First-principles data

Calculations on a surface Ni atom (bonded to H and 5 Si, and to Si of the adsorbate; 0.1 Å above the adsorbate-free surface's top heavy atom) beside intact adsorbed SiH2(NHtBu)2 on pristine NiSi(010) in the Pnma setting with b as the smallest lattice parameter (0.44 nm⁻² coverage) with RPBE ΔSCF on r²SCAN+rVV10 geometries (remark: its lab check passed, but had no case like this; the thin slab distorts; the surface is metastable, as it has a lower form; its calibration, in a metal, may not carry over) yield a core-level Ni 2p3/2 binding energy (from the Fermi level, calibrated to one measured line) of 853.43 eV.